Computed values

When Ti12Ga8N3S [R32] (no spin) is calculated with DFT (r2SCAN), the density ρ is 5.99 g/cm3, the cohesive energy per atom is 4.99 eV per atom and the electronic DOS g(E_F) is 0.53 per eV per atom.

We ran r²SCAN+U+rVV10 on a (1 0 0)-oriented surface of calcium magnesium iron oxide CaMg14FeO16 [Pmmm] and found that its specific surface energy is 1.10 J m⁻².

We ran DFT (r2SCAN) on the indium gallium aluminum oxide InGaAl2O6 [C2/c] and found that its formation energy is -2.54 eV per atom.

When LiNbO3-type ZnTiO3 [R3c] is calculated with r²SCANh, the V/N is 10.2 A^3/atom.